{"compound": "EuH2 (010) surface", "space_group": "Pnma, orthorhombic", "system": "7.3 Å thick layer", "method": "HSE06", "largest spin moment on one atom [μB]": 6.727}
{"compound": "CsZnAs", "space_group": "P-6m2", "method": "PET-OMat-S (machine-learned potential)", "formation energy [eV/atom]": -0.43}
{"compound": "TaZn", "space_group": "P4/nmm", "method": "HSE03", "density of states within about 0.4 eV of the Fermi level [states/eV per atom]": 0.675}
{"compound": "MgFe6Ge4", "system": "(0001)-oriented slab, thickness ≈ 13 Å, indices referred to the ordered cell, Pb substituted for the outermost Ge", "method": "vdW-DF-C09", "magnetic moment [μB/atom]": 0.92}
{"compound": "RbLiCdS2", "space_group": "C2/m", "system": "neutral S vacancy (5-fold site), 30-atom cell, from the pure elements", "method": "vdW-DF-cx", "remark": "doubtful: it includes the strain energy of another functional's geometry", "formation energy [eV]": 3.01}
{"compound": "Sc2NiPtCu2Sn2", "space_group": "P-4m2", "method": "mBEEF", "remark": "doubtful: the cell and its end members may not have kept one structure", "energy of mixing from ScPtCuSn and ScNiCuSn in the F-43m structure [meV/atom]": 1.608}
{"compound": "TaPd3", "system": "(10-10)-oriented slab, ~14 Å thick ({10-10} of the parent hexagonal lattice)", "method": "PBEsol", "lattice constant a [Å]": 4.606, "lattice constant b [Å]": 5.477, "mean distance to the nearest neighbour [Å]": 2.678, "height between the outermost atoms [Å]": 12.58}
{"compound": "ScCoH3 (100) surface", "space_group": "Cmcm, orthorhombic", "system": "3.4 Å thick layer", "method": "LDA", "magnetic moment [μB/atom]": 0.19}
{"compound": "BiSO3F (010) surface", "space_group": "P21/m, monoclinic", "system": "7.1 Å thick layer", "method": "HSE12+SOC", "computed smallest direct gap [eV]": 3.863}
{"compound": "HfWTi2O8", "space_group": "C2/m, monoclinic", "system": "neutral lithium in an interstitial position (Li(i)), 36-atom host supercell, chemical potentials taken from the elemental phases", "method": "r2SCAN", "remark": "doubtful", "formation energy [eV]": -0.74}
{"compound": "MAX-phase Ti2GaN", "system": "tungsten at the titanium position (W(Ti)), 1 of 16 replaced", "method": "r2SCAN+SOC", "density of states within about 0.4 eV of the Fermi level [states/eV per atom]": 0.416}
{"compound": "ordered TiS0.5Te1.5", "space_group": "Pm, monoclinic", "method": "HSE06+D3(BJ)", "remark": "doubtful: it includes the strain energy of another functional's geometry", "formation energy [eV/atom]": -0.99}
{"compound": "L12 PdCu3", "system": "iridium at the palladium position (Ir(Pd)), 1 of 8 replaced", "method": "LDA", "remark": "doubtful: it includes the strain energy of another functional's geometry", "substitution energy [eV]": 0.95}
{"compound": "ordered Cs0.5K1.5In3", "space_group": "I4mm, tetragonal", "method": "HSE06", "remark": "doubtful: it includes the strain energy of another functional's geometry", "energy of mixing from Cs2In3 and K2In3 in the I4/mmm structure [meV/atom]": 0.766}
{"compound": "Hf2MoSi2", "space_group": "P4/mbm, tetragonal", "method": "PET-OMat-S (machine-learned potential)", "bulk modulus [GPa]": 168}
{"compound": "ordered HfS1.2Se0.8", "space_group": "C2/m, monoclinic", "system": "2D slab, layer number N = 1", "method": "rVV10", "electron affinity [eV]": 5.13}
{"compound": "Ca3Pt7Al2", "space_group": "C2/m, monoclinic", "method": "BLYP", "density of states within about 0.4 eV of the Fermi level [states/eV per atom]": 0.420}
{"compound": "HfZr4Ag", "space_group": "P4/mmm, tetragonal", "method": "PET-OMat-S (machine-learned potential)", "remark": "without LO-TO splitting", "highest zone-center phonon [cm-1]": 182}
{"compound": "SrMg4Zn", "space_group": "Pmma, orthorhombic", "method": "r2SCAN", "density of states within about 0.4 eV of the Fermi level [states/eV per atom]": 0.445}
{"compound": "Co2HfSi2", "space_group": "I4/mmm, tetragonal", "system": "yttrium at the hafnium position (Y(Hf)), 1 of 5 replaced", "method": "HSE06", "remark": "doubtful: it includes the strain energy of another functional's geometry", "substitution energy [eV]": -0.23}
{"compound": "Sc5Sb3S", "space_group": "P-31m, trigonal", "system": "phosphorus at the sulfur position (P(S)), 1 of 6 replaced", "method": "PBEsol", "substitution energy [eV]": 1.18}
{"compound": "In3AlAsSb3", "space_group": "P3m1", "system": "P substituting for As, 1 in 4", "method": "r2SCAN", "lattice constant a [Å]": 4.461, "lattice constant c [Å]": 14.77, "mean distance from the doped site to its 4 nearest neighbours [Å]": 2.593, "change in volume per atom [%]": -0.583}
{"compound": "WMo2STe5", "space_group": "Cm, monoclinic", "method": "r2SCAN+rVV10", "volume [Å³/atom]": 24.9}
{"compound": "ZnO (100) surface", "space_group": "Pbca, orthorhombic", "system": "8.2 Å thick layer", "method": "HSE06", "mean distance to the nearest neighbour [Å]": 1.887, "distance between the film's outermost nuclei [Å]": 5.847, "shortest distance between two atoms [Å]": 1.840}
{"compound": "Sr2MgIr4Ge3", "space_group": "P-4m2, tetragonal", "system": "lithium at the magnesium position (Li(Mg)), 1 of 4 replaced", "method": "HSE06", "density of states within about 0.4 eV of the Fermi level [states/eV per atom]": 0.287}
{"compound": "Na5Cl4Br", "space_group": "C2/m", "method": "HISS", "computed band gap [eV]": 6.39}
{"compound": "Pd2Ni3GeSi3", "space_group": "Amm2", "method": "PET-OMat-S (machine-learned potential)", "volume [Å³/atom]": 13.2}
{"compound": "Na4RuH6", "space_group": "R-3c, rhombohedral", "system": "manganese at the ruthenium position (Mn(Ru)), 1 of 4 replaced", "method": "r2SCAN", "lattice constant a [Å]": 9.017, "lattice constant c [Å]": 11.24, "mean distance from the doped site to its 6 nearest neighbours [Å]": 1.706, "change in volume per atom [%]": -0.813}
{"compound": "ordered Rb0.5Li0.5Cl (100) surface", "space_group": "P4/nmm, tetragonal", "system": "9.4 Å thick layer", "method": "PET-MAD-S 1.6 (machine-learned potential)", "surface energy [J/m2]": 0.22}
{"compound": "α-TcCl3", "system": "iron at the technetium position (Fe(Tc)), 1 of 6 replaced", "method": "LDA", "net spin moment of the cell [μB]": 1.001, "largest spin moment on one atom [μB]": 0.379}
{"compound": "NiBi2F8", "space_group": "C2/m, monoclinic", "system": "2D slab, thickness of 2 layers", "method": "PBEsol+DMFT", "remark": "not the ground state", "largest lasting moment of a d shell in the paramagnet [μB]": 1.943, "largest instantaneous moment of a d shell [μB]": 1.958}
{"compound": "ordered LaP0.2Sb0.8 (100) surface", "space_group": "I4/mmm, tetragonal", "system": "9.0 Å thick layer", "method": "r2SCAN", "remark": "doubtful: the gap is so narrow that the bands may be crossed or inverted", "computed band gap [eV]": 0.12}